## Co3PdNi6 [P2_1/m, No. 11]
AM05 results
remark: doubtful: it includes the strain energy of another functional's geometry
enthalpy of formation: 0.01 eV atom⁻¹

## GaAl2B2N5 [Imm2]
LDA results
remark: doubtful: it includes the strain energy of another functional's geometry
enthalpy of formation: -1.19 eV atom⁻¹

## La3Rh4Ga2 [C2/m, No. 12]
r²SCAN results
enthalpy of formation: -0.83 eV atom⁻¹

## Cs2TlVSe4 [I-42m]
PET-OMAD-S+D3(BJ) (machine-learned potential) results
enthalpy of formation: -0.82 eV atom⁻¹

## Zn2Ga4SeS7 [Pm, No. 6]
LDA results
remark: doubtful: it includes the strain energy of another functional's geometry
enthalpy of formation: -0.70 eV atom⁻¹

## Hf2TiTe6 [C2/m], sheet, 1 layer
PET-MAD-S 1.6 (machine-learned potential) results
remark: doubtful: it includes the strain energy of another functional's geometry
enthalpy of formation: -0.91 eV atom⁻¹

## AgZnCdGaTe4 [Pm]
HSE06 results
enthalpy of formation: -0.43 eV atom⁻¹

## Tl5In3Zr2Te8 [P1]
r²SCAN results
enthalpy of formation: -0.57 eV atom⁻¹

## Pt2Pd3Zn2 [C2/m, No. 12]
r2SCAN+SOC results
remark: doubtful: it includes the strain energy of another functional's geometry
enthalpy of formation: -0.35 eV atom⁻¹

## LaSnSbO6 [P-31m, No. 162]
PBEsol results
enthalpy of formation: -2.22 eV atom⁻¹

## TiCu2F8 [P-3m1, No. 164]
r²SCAN results
enthalpy of formation: -2.54 eV atom⁻¹

## TiAuAl [P6_3/mmc, No. 194]
PET-OMAD-S (machine-learned potential) results
enthalpy of formation: -0.54 eV atom⁻¹

## W3Se5S [Cm]
rev-vdW-DF2 results
enthalpy of formation: -0.62 eV atom⁻¹

## Hf4NbC5 [I4/m, No. 87]
mBEEF results
remark: doubtful: it includes the strain energy of another functional's geometry
enthalpy of formation: -0.98 eV atom⁻¹

## PbHf2ZrO7 [P2_1/m, No. 11]
SevenNet-l3i5+D3(BJ) (machine-learned potential) results
enthalpy of formation: -3.07 eV atom⁻¹

## MgZnGeSi2O8 [Cm, No. 8]
WC results
remark: doubtful: it includes the strain energy of another functional's geometry
enthalpy of formation: -2.27 eV atom⁻¹

## Hf6Al2N [Fm-3m, No. 225]
TM results
remark: doubtful: it includes the strain energy of another functional's geometry
enthalpy of formation: -0.58 eV atom⁻¹

## SnGe3Se3Te [R3m, No. 160]
BEEF-vdW results
remark: doubtful: it includes the strain energy of another functional's geometry
enthalpy of formation: -0.23 eV atom⁻¹

## La2PdPtSi2 [Pc, No. 7]
r²SCAN results
enthalpy of formation: -1.14 eV atom⁻¹

## CaMgLa2 [P4mm, No. 99]
vdW-DF-cx results
remark: doubtful: it includes the strain energy of another functional's geometry
enthalpy of formation: 0.00 eV atom⁻¹

## Sr2Cu3S3O2 [Imm2, No. 44]
MACE-MPA-0 (machine-learned potential) results
enthalpy of formation: -1.04 eV atom⁻¹

## Li2IrI3Br3 [P1, No. 1]
HSE06+D3(BJ) results
enthalpy of formation: -1.03 eV atom⁻¹

## SrAu2AgZn2 [P-3m1, No. 164]
optPBE-vdW results
remark: doubtful: it includes the strain energy of another functional's geometry
enthalpy of formation: -0.44 eV atom⁻¹

## BaPd4Ge4 [I4/m, No. 87]
PBEsol results
enthalpy of formation: -0.55 eV atom⁻¹